Within r2SCAN on HSE06 geometries, Al on Zr's site next to Cl on O's site in monoclinic ZrO2 in P21/c (charge -1, spin 1/2, on the O site with 3 Zr at a mean 2.09 Å, about C1 symmetry, nucleus: Zr with 7 O at 2.05 to 2.31 Å, 5.65 Å from the atom with the most spin) (remark: hardly checked against measurements for such a metal; much of the isotropic part may be the PAW potential's error; the isotropic part is numerically unsure by about 3 MHz; the orbital term is left out, and may be large; the isotropic part lacks core polarization; in a test radical the isotropic part was over 25% off the all-electron value) is found to have an isotropic component of the ⁹¹Zr hyperfine tensor of -5.40 MHz.